Computed values

hybrid DFT (HSE06) gives the $\mathrm{Zn_{Y}}$ defect in C-type Y$_{2}$O$_{3}$ (remark: some electrons of Zn_Y(-3) may be the host's own; shallow levels aren't counted) a lowest stable charge of -3 e. DFT (r2SCAN) predicts that a neutral Al vacancy in Nd2Co3Al9 (Cmcm) (site 16h at 0.17 0.17 0.57, Al-rich) has a unrelaxed formation energy of 2.85 eV. r2SCAN with HSE06 band edges gives the $\mathrm{W_{Nb}}$ defect in gallium niobium oxide (GaNbO$_{4}$) (No. 12) (remark: further charges may be stable) a unpaired electrons (charge +1) of 0.00 and a unpaired electrons (charge 0) of 1. DFT (r2SCAN) predicts that a (01$\bar{1}$2)-oriented surface of copper oxide (Cu$_{3}$O$_{2}$) (No. 166) (outermost layer half a layer of Cu, subsurface O) has a surface energy of 0.45 J/m2.